First-principles data

1. aqueous cleavage of the Si-O bond of SiF3-OAl(OH)3⁻ (a cluster model of a silicate of Al) by F⁻, 3 further explicit waters, etchant at 1 mol/L, associative path: ωB97M-V/SMD//B3LYP-D4 (remark: this method missed its lab check; the change with temperature is unreliable; continuum solvation is poor at so high a charge; the metal has fewer neighbors than in many solids, so may react far more easily than its film; the metal may hold too few waters; forms with a further bridge, which can be much lower, were left out) effective activation Gibbs energy at 80 °C (maximum rise above the lowest preceding minimum, reactants included) 62.5 kJ mol⁻¹, base-10 logarithm of the per-bond Eyring rate in s⁻¹ at 80 °C and an etchant concentration of 1 mol L⁻¹ 3.6
2. aqueous cleavage of the Sn-O bond of Sn(CH3)(OH)2-OSn(OH)2CH3 (a cluster model of a tin-oxo resist) by HF2⁻ with NH4⁺, 3 further explicit waters, etchant at 1 mol/L, its parts already together, a path on which the metal first binds the new group: ωB97M-V/SMD//B3LYP-D4 (remark: this method missed its lab check; the change with temperature is unreliable; the metal has fewer neighbors than in many solids, so may react far more easily than its film; the metal may hold too few waters; ωB97M-V's barriers on metals are below measured ones; forms with a further bridge, which can be much lower, were left out) effective activation Gibbs energy at 80 °C (maximum rise above the lowest preceding minimum, reactants included) 32.6 kJ mol⁻¹, base-10 logarithm of the per-bond Eyring rate in s⁻¹ at 80 °C and a pre-associated etchant concentration of 1 mol L⁻¹ 8.0
3. aqueous oxidation of the Si-H bond of SiH₂(SiH₃)-H (a cluster model of silicon) by H₂O₂ with F⁻, 3 further explicit waters, etchant at 1 mol/L, its parts already together, multistep oxidation: ωB97M-V/SMD//B3LYP-D4 (remark: this method missed its lab check; the change with temperature is unreliable) effective activation Gibbs energy at 80 °C (maximum rise above the lowest preceding minimum, reactants included) 134.0 kJ mol⁻¹, base-10 logarithm of the per-bond Eyring rate in s⁻¹ at 80 °C and a pre-associated etchant concentration of 1 mol L⁻¹ -6.9
4. H2O, assisted by H₃PO₄, cleaving the Si-Si bond of Si(OH)F-Si in water on an edge of a ten-atom silicon cluster capped with H modelling a (100) surface, 3 further explicit waters, etchant at 1 mol/L, associative path: ωB97M-V/SMD//B3LYP-D4 (remark: this method missed its lab check; the change with temperature is unreliable) effective activation Gibbs energy at 80 °C (maximum rise above the lowest preceding minimum, reactants included) 95.3 kJ mol⁻¹, base-10 logarithm of the per-bond Eyring rate in s⁻¹ at 80 °C and an etchant concentration of 1 mol L⁻¹ -1.2, effective activation Gibbs energy at 160 °C (maximum rise above the lowest preceding minimum, reactants included) 113.7 kJ mol⁻¹, base-10 logarithm of the per-bond Eyring rate in s⁻¹ at 160 °C and an etchant concentration of 1 mol L⁻¹ -0.8